Simulation summary

| compound | space group | functional | remark | result |
|---|---|---|---|---|
| Mg<sub>3</sub>ZnGe<sub>2</sub>O<sub>8</sub> | P-3m1 | rigid-ion Morse (force field) | - | C44 52.83 GPa; maximum phonon frequency at Γ (simulation cell) 880.0 cm⁻¹; Voigt-Reuss-Hill Poisson ratio ν<sub>VRH</sub> 0.348; polycrystalline longitudinal elastic wave velocity v<sub>l</sub> 6.006 km/s; polycrystalline transverse sound velocity 2.898 km/s; elastic-constant Debye temperature T<sub>D</sub> 432.3 K |
| InGaSb2 | P3m1 | PBEsol | doubtful | C44 20.00 GPa; Voigt-Reuss-Hill Poisson ratio ν<sub>VRH</sub> 0.292; Vickers hardness H<sub>V</sub> from an empirical formula 3.441 GPa; polycrystalline longitudinal elastic wave velocity v<sub>l</sub> 3.700 km/s; polycrystalline transverse sound velocity 2.005 km/s; elastic-constant Debye temperature T<sub>D</sub> 211.3 K |